DFT results

| Crystal | Space group | Functional | Energy of formation [eV per atom] |
|---|---|---|---|
| MgAgAl | Amm2 | r²SCAN | -0.13 |